We ran PBE on AgInGa$_{2}$ [C2/m, monoclinic] and found that its average distance from the Ga site to its 12 nearest neighbors is 3.092 Å.

We ran PBEsol on Ga$_{2}$HgSn [Cm, monoclinic] and found that its average distance from the Ga site to its 12 nearest neighbors is 3.177 Å.